crystal & system & method & remark & impurity segregation energy with respect to the substitutional position in bulk Cu (negative = attractive) [eV] \\
\hline
W at the fcc Cu Σ17(410)[001] symmetric tilt grain boundary & solute on the Cu site 2.2 Å away from the interface plane, boundary area of 0.79 nm² per solute atom & r2SCAN & this method missed its lab check & -0.23 \\